First-principles data

According to WC, ordered Sn₀.₅Ge₁.₅SiN₄ (space group Pm) (+2.4% uniaxial strain parallel to [100]) has an average electron effective mass of 0.31 m₀.
At the TPSS level, SnMgO2 (space group P21/m) shows a calculated direct band gap of 2.489 eV.